First-principles data

crystal & symmetry & case & theory & remark & result \\
\hline
Ca3CrN3 & Cmcm & (001) surface, 7.5 Å film & DFT-PBEsol & - & electron affinity 3.05 eV \\
Cd₃Sn₃WO₁₂ & R3 & neutral antisite Cd on the Sn sublattice (Cd_Sn), 38-atom supercell & AM05 & doubtful: the moment doesn't fit the electron count, so bands are partly filled on this k-mesh & net spin moment of the cell 1.276 μB; largest spin moment on one atom 0.236 μB \\
C11b Cr₂Al & I4/mmm & Ag dopant on a Cr site (Ag_Cr), 1/18 substitution & vdW-DF3-opt2 & - & density of states within about 0.4 eV of the Fermi level 0.738 states/eV per atom \\
Ti₅Co₆Ni & Immm & (001) surface plane, 17.8 Å thick film & hybrid DFT (HSE06) & doubtful: it includes the strain energy of another functional's geometry & surface energy 2.57 J/m² \\
zirconium triselenide (ZrSe₃) & P2₁/m & Fe dopant on a Zr site (Fe_Zr), 1/8 substitution & DFT (r2SCAN) & - & net spin moment of the cell 4 μB; largest spin moment on one atom 3.441 μB \\
Sr₂Sb₂Te & I4/mmm & (101) surface plane, 4.2 Å thick film & r2SCAN+SOC & - & calculated smallest direct gap 0.558 eV \\
MnPdCu₄ & F4̄3m & - & r2SCAN+rVV10 & - & density of states within about 0.4 eV of the Fermi level 0.409 states/eV per atom; spin polarisation near the Fermi level -14.66 %; largest spin moment on one atom 4.317 μB \\
BiNiF6 & R-3 & As substituting for Bi, 1 in 4 & DFT-PBEsol & - & density of states within about 0.4 eV of the Fermi level 0.367 states/eV per atom; spin polarisation near the Fermi level -10.83 %; largest spin moment on one atom 1.301 μB \\
Sr₂Pt₄Si₃ & C2 & neutral He at an interstitial site (Heᵢ), 36-atom supercell & DFT-PBEsol & - & density of states within about 0.4 eV of the Fermi level 0.483 states/eV per atom \\
Pd₃AsSe & C2/m & - & HSEsol & - & density of states within about 0.2 eV of the Fermi level 0.444 states/eV per atom \\
LaIrAl₃ & I4mm & - & vdW-DF-C09 & doubtful: it includes the strain energy of another functional's geometry & formation energy -0.65 eV per atom \\
Rh₃Ni₂ & I4/mmm & Au dopant on a Rh site (Au_Rh) (next to 4 Ni and 8 Rh), 1/15 substitution & r2SCAN+SOC & - & density of states within about 0.4 eV of the Fermi level 1.588 states/eV per atom \\